1. Ta3RuSe8 (Cm), Bi substituting for Se (site 3 of 4), 1 in 16: r2SCAN+rVV10 ΔE_sub 2.4 eV
2. TiNb2Ga4 (I4/mmm), V substituting for Ti, 1 in 4: r2SCAN+D3(BJ) density of states N(E) averaged over approximately EF ± 0.4 eV 0.395 states/eV per atom, electron spin polarization in an energy window around EF 8.09 %, total magnetic moment per cell 1.451 Bohr magnetons, largest local magnetic moment (spin contribution) 2.338 Bohr magnetons
3. Ag4SiGeS6 (Cm): DD-r2SCANH median optical excitation energy 6.672 eV
4. Ca2W2N5 (C2/m), (001) surface, 17.1 Å thick: optB88-vdW E_vac − EF 3.2 eV